Calculations on the NaCl (100)/Sb₂S₃ (100) interface with r2SCAN+rVV10 with HSE06 band edges yield a band offset VBM(NaCl) − VBM(Sb₂S₃) of -1.92 eV and a band offset CBM(NaCl) − CBM(Sb₂S₃) of 2.98 eV.
With r2SCAN+rVV10 with HSE06 band edges, we obtain for the PbS (100)/CaHBr (001) interface a band offset VBM(PbS) − VBM(CaHBr) of 2.85 eV and a band offset CBM(PbS) − CBM(CaHBr) of -1.86 eV.